With revPBE, we obtain for Tl3AsS3 (R3m) a calculated smallest direct gap of 0.828 eV.

With PBE, we obtain for SnGeTi2O8 (Pmmm) (+1.6% uniaxial strain along [001]) a hole mass (harmonic mean over directions) of 1.706 m_e.